According to r²SCAN+rVV10 shifted to the HSE06 gap, monoclinic Cu1 La1 Mg1 Te3 [P2_1/m] has a refractive index extrapolated to infinite wavelength of 3.02, a high-frequency dielectric constant ε∞ of 9.13, an index of refraction at 589 nm of 3.57, a long-wavelength Δn of 0.171, a birefringence at 589 nm of 0.332 and an E_onset (direct absorption, α = 1/μm) of 1.56 eV. According to r²SCAN shifted to the HSE06 gap + spin-orbit coupling, trigonal Ba1 O6 Pa1 Ta1 [P-31c] has a refractive index extrapolated to infinite wavelength of 1.89, a high-frequency dielectric constant ε∞ of 3.59, an index of refraction at 589 nm of 1.93, a long-wavelength Δn of 0.130, a birefringence at 589 nm of 0.142 and a reciprocal dispersive power of 39. According to r²SCAN shifted to the HSE06 gap + spin-orbit coupling, RaSr2Po3 [P-3m1] has a refractive index extrapolated to infinite wavelength of 2.60, a high-frequency dielectric constant ε∞ of 6.77, an index of refraction at 589 nm of 3.15, a long-wavelength Δn of 0.018, a birefringence at 589 nm of 0.052 and an E_onset (direct absorption, α = 1/μm) of 1.65 eV. According to r²SCAN+U+rVV10 shifted to the HSE06 gap, monoclinic Cr1 I6 Na1 Rb2 [C2/m] has a refractive index extrapolated to infinite wavelength of 2.04, a high-frequency dielectric constant ε∞ of 4.15, an index of refraction at 589 nm of 2.35, a long-wavelength Δn of 0.068, a birefringence at 589 nm of 0.223 and an E_onset (direct absorption, α = 1/μm) of 2.21 eV.